Calculated properties

Task: estimate the SevenNet-0 (machine-learned potential) result for Ga2Si2Se7 (C2/m).
Answer: formation energy per atom -0.28 eV per atom

Q: What does DFT (r2SCAN) give for Cd4GeSiO8 (P2/m) (+2.4% (010) biaxial strain)?
A: The computed E_g^dir is 1.022 eV.

Task: estimate the DFT (r2SCAN) result for La2STeH2 (P-3m1) (+3% strain applied along the [1-100] axis).
Answer: V/N 20.8 Å3/atom

Task: estimate the DFT (PBEsol) result for MgCd3SSe3 (P3m1).
Answer: directionally averaged hole effective mass (harmonic mean) 0.279 m0, VRH shear modulus G 15.15 GPa, Young's modulus E in the Hill approximation 41.46 GPa, elastic tensor component C11 74.30 GPa and elastic tensor component C12 44.92 GPa